Computed values

compound	system	functional	remark	shortest Co-Co distance in the cluster [angstrom]	nearest-neighbour distance to surface Te [angstrom]	q_B(cluster) [e]	net spin magnetization of the cluster by Hirshfeld partitioning [Bohr magnetons]	E_adh (vs. isolated cluster at its as-adsorbed geometry, positive if bound) [eV]
Co_4 cluster on monolayer MoTe2	energetically preferred flat adsorption geometry	r2SCAN+rVV10	the flat form isn't level	2.28	2.42	0.40	7.9	2.97